Computed values

1. Nb2Se(100) slab (C2/m), 6.9 Å film: MS0 work function 3.74 eV
2. Ta2VC2, (11-20) film, about 9 Å thick (on the ordered crystal's own axes), with Hf for the outermost Ta: DFT (PBEsol) work function 3.15 eV
3. Cu5Zn2Al (I4/mmm), (100) surface, 3.7 Å film: HSE12s (remark: doubtful) work function 4.15 eV
4. Sr2Pb(010) slab (Pnma), 10.9 Å film: r2SCAN meta-GGA (remark: doubtful) work function 2.80 eV
5. SrCa2Ga(110) slab (P4/mmm), 10.6 Å film: HSE06 hybrid DFT work function 2.72 eV
6. Mg3Pd3Ga2 (Cmcm), (001) surface, 13.1 Å film: DFT (PBEsol) work function 4.42 eV
7. Nb2CN(110) slab (Cmc21), 4.1 Å film: DFT (PBEsol) work function 3.00 eV
8. Pd6Sn2Si (P-62m), (10-10) surface, 12.0 Å film: vdW-DF-cx work function 4.47 eV
9. HfZr2S6, bismuth incorporated on the hafnium sublattice (Bi_{Hf}) in a sheet, 1 in 4: MS1 work function 6.82 eV
10. SrZn2Sn2(010) slab (P21/m), 6.8 Å film: r2SCAN meta-GGA work function 4.07 eV
11. Ti4SiBi2(101) slab (I4/mcm), 6.6 Å film: DFT (PBEsol) work function 3.82 eV
12. HfCu2In, (110)-oriented film, about 9 Å thick: rev-vdW-DF2 work function 4.72 eV
13. CuGe2As3(010) slab (Imm2), 17.7 Å film: r2SCAN+SOC work function 4.69 eV
14. YMnGe, (001) film, about 14 Å thick (on the ordered crystal's own axes): r2SCAN meta-GGA (remark: doubtful) work function 2.73 eV
15. Zr3Rh2PdAl3(10-10) slab (P-62m), 12.3 Å film: TASK work function 3.42 eV
16. Pd5AuIn6 (P2/m), (001) surface, 20.9 Å film: optB88-vdW work function 4.71 eV